| formula | space group | theory | volume [Å^3/atom] |
|---|---|---|---|
| Sr5CaMg | P4/mmm | r²SCAN | 51 |
| LaCo2PN | Cmcm | r²SCAN | 14 |
| IrTe2Y3Zr3 | P-62m | r²SCAN | 24 |
| Rb3Tl3As2 | Cmcm | r2SCAN+rVV10 | 34 |
| Mn4ScW | F-43m | r²SCAN | 15 |
| C20H6F10N2O2 | P-1 | r2SCAN+rVV10 | 11 |
| C15H13ClN4O2 | P-1 | r2SCAN+rVV10 | 10 |
| F3O2Tc | P-1 | r2SCAN+rVV10 | 14 |
| Ge6Nb2V | C222 | r²SCAN | 16 |
| GdLiSi2 | Pnma | r²SCAN | 19 |
| PtRhTi2 | C2/m | r²SCAN | 15 |
| Br6Li2Np | P-31m | r2SCAN+rVV10 | 28 |